Simulation summary

crystal, space group, functional, result
Mo2Rh6Pt, C2/m, DFT-r2SCAN, field gradient Vzz (Pt) -7.08 ×10²¹ V/m²; field gradient's asymmetry (Pt) 0.33
tetragonal Pd2AuSb, "P4/mmm, tetragonal", DFT-r2SCAN, field gradient Vzz (Au) 6.15 ×10²¹ V/m²; field gradient's asymmetry (Au) 0.00
TiMnIrAl, I-4m2, DFT-r2SCAN, field gradient Vzz (Mn) 0.035 ×10²¹ V/m²
Mg2IrCu3, R-3m, DFT-r2SCAN, field gradient Vzz (Ir) -34.2 ×10²¹ V/m²; field gradient's asymmetry (Ir) 0.00
triclinic C12H16AuS8, "P1, triclinic", r2SCAN+rVV10, field gradient Vzz (Au) 18.6 ×10²¹ V/m²; field gradient's asymmetry (Au) 0.52; quadrupole coupling size (Au) 246 MHz; highest NQR line (Au) 128 MHz
YIrSn, Pnma, DFT-r2SCAN, field gradient Vzz (Ir) 25.5 ×10²¹ V/m²; field gradient's asymmetry (Ir) 0.45; quadrupole coupling size (Ir) 503 MHz; highest NQR line (Ir) 260 MHz
orthorhombic Fe6IrPt5, "Immm, orthorhombic", DFT-r2SCAN, field gradient Vzz (Ir) 2.77 ×10²¹ V/m²; field gradient's asymmetry (Ir) 0.28; quadrupole coupling size (Ir) 54.7 MHz; highest NQR line (Ir) 27.7 MHz
monoclinic IrPdB, "P2_1/m, monoclinic", DFT-r2SCAN, field gradient Vzz (Ir) -25.1 ×10²¹ V/m²; field gradient's asymmetry (Ir) 0.35; quadrupole coupling size (Ir) 496 MHz; highest NQR line (Ir) 253 MHz; field gradient's asymmetry (Pd) 0.65
hexagonal LaNi2Au3, "P6/mmm, hexagonal", DFT-r2SCAN, field gradient Vzz (Au) -21.5 ×10²¹ V/m²; field gradient's asymmetry (Au) 0.97; quadrupole coupling size (Au) 285 MHz; highest NQR line (Au) 163 MHz
tetragonal CaPt2Al2, "I4/mmm, tetragonal", DFT-r2SCAN, field gradient Vzz (Pt) -17.8 ×10²¹ V/m²; field gradient's asymmetry (Pt) 0.00
monoclinic Y2AuGe2, "C2/m, monoclinic", DFT-r2SCAN, field gradient Vzz (Au) 12.2 ×10²¹ V/m²; field gradient's asymmetry (Au) 0.20; quadrupole coupling size (Au) 161 MHz; highest NQR line (Au) 81.2 MHz
SrYAuTe3, P21/m, r2SCAN+rVV10, field gradient Vzz (Au) 7.23 ×10²¹ V/m²; field gradient's asymmetry (Au) 0.62; quadrupole coupling size (Au) 95.6 MHz; highest NQR line (Au) 50.8 MHz
tetragonal Sc3TaIr4, "I4/mmm, tetragonal", DFT-r2SCAN, field gradient Vzz (Ir) -8.48 ×10²¹ V/m²; field gradient's asymmetry (Ir) 0.82; quadrupole coupling size (Ir) 167 MHz; highest NQR line (Ir) 92.6 MHz
orthorhombic Y3RhPt2In2Sn, "Amm2, orthorhombic", DFT-r2SCAN, field gradient Vzz (Pt) 41.9 ×10²¹ V/m²; field gradient's asymmetry (Pt) 0.06
TlCeAuSe3, Cmcm, r2SCAN+rVV10, field gradient Vzz (Au) -11.4 ×10²¹ V/m²; field gradient's asymmetry (Au) 0.16; quadrupole coupling size (Au) 151 MHz; highest NQR line (Au) 75.8 MHz
trigonal LaNiIrO6, "P312, trigonal", r2SCAN+U, field gradient Vzz (Ir) -8.57 ×10²¹ V/m²; field gradient's asymmetry (Ir) 0.74; quadrupole coupling size (Ir) 169 MHz; highest NQR line (Ir) 91.9 MHz
tetragonal PrIr4B4, "P4_2/n, tetragonal", DFT-r2SCAN, field gradient Vzz (Ir) -11.8 ×10²¹ V/m²; field gradient's asymmetry (Ir) 0.76; quadrupole coupling size (Ir) 232 MHz; highest NQR line (Ir) 127 MHz
Zr6AuAl, P4/mmm, DFT-r2SCAN, field gradient Vzz (Au) 1.02 ×10²¹ V/m²; field gradient's asymmetry (Au) 0.00; quadrupole coupling size (Au) 13.5 MHz; highest NQR line (Au) 6.77 MHz
HoPtGa, Pnma, DFT-r2SCAN, field gradient Vzz (Pt) 29.8 ×10²¹ V/m²; field gradient's asymmetry (Pt) 0.32
triclinic KAu2PuBr8, "P-1, triclinic", r2SCAN+rVV10, field gradient Vzz (Au) -24.2 ×10²¹ V/m²; field gradient's asymmetry (Au) 0.27
orthorhombic PrPtSn, "Pnma, orthorhombic", DFT-r2SCAN, field gradient Vzz (Pt) 9.09 ×10²¹ V/m²; field gradient's asymmetry (Pt) 0.67
BaUS3, Pnma, r2SCAN+rVV10, field gradient Vzz (Ba) -4.45 ×10²¹ V/m²; field gradient's asymmetry (Ba) 0.24; quadrupole coupling size (Ba) 25.4 MHz; highest NQR line (Ba) 12.8 MHz
orthorhombic LaAu2Zn4, "Cmmm, orthorhombic", DFT-r2SCAN, field gradient Vzz (Au) -14.4 ×10²¹ V/m²; field gradient's asymmetry (Au) 0.14
cubic Au6InO8Cl, "Fm-3m, cubic", DFT-r2SCAN, field gradient Vzz (Au) 14.4 ×10²¹ V/m²; field gradient's asymmetry (Au) 0.49; quadrupole coupling size (Au) 190 MHz; highest NQR line (Au) 98.6 MHz